DFT results

Calculations on Mg on Ir's site at the antiphase boundary on (110) in IrAl (Pm-3m) (with a shift of 1/2[1-11], after sliding sideways from the ideal structure) with r²SCAN yield a magnesium Bader net charge at the nearest site to the fault plane of 1.60 e, a d_NN(Mg), site closest to fault plane of 2.659 Å, a magnesium Bader net charge away from the fault (bulk-like site) of 1.60 e, a distance between Mg and its closest neighboring atom, far from the fault of 2.64 Å and a relaxation volume at a bulk-like site far from the fault plane of 3.6 Å^3. Calculations on an added hydrogen atom in amorphous TaN (in one cell, at the highest saddle of the easiest endless path, with nearby atoms Ta 1.82, Ta 1.83, Ta 1.85 Å away) with r²SCAN (remark: a learned potential made the glass) yield an imaginary vibrational frequency of H in the fixed host (lowest of three modes) of 795 cm⁻¹, a H vibrational frequency (host atoms fixed, middle of three modes) of 1684 1/cm and a ν_max of the three H modes (host fixed) of 2019 1/cm. With r²SCAN+rVV10, we obtain for wurtzite GaN co-doped with Zn (12.5% of cation sites) and Mo (4.17% of cation sites) (stress-free, one quasi-random Ga40Zn6Mo2N48 cell, uniform polarization reversal through the layered hexagonal structure) (remark: this method missed its lab check; real films switch at far lower fields) an intrinsic coercive field from the maximum slope of the switching path, forward of 30.3 MV/cm and an intrinsic coercive field from max. dE/dP along the path, backward switching of 31.1 MV/cm. Calculations on a surface Cu atom (bonded to 9 Cu, and to Cl of the adsorbate; 0.1 Å above the adsorbate-free surface's top heavy atom; one of 3 alike) beside the adsorbed product of the step HfCl4 → HfCl3* + Cl* on clean Cu(111) (coverage 1.14 per nm²) with r²SCAN on r²SCAN+rVV10 geometries (remark: the product may have lower forms) yield a ground-state Bader charge of Cu of 0.14 e and a final-state Bader charge of Cu, including the core-hole charge of 0.64 e.